Formula & Space group & Theory & Effective mass of electrons [mₑ] \\
\hline
CsNaS & P-6m2 & GGA-PBEsol & 0.29 \\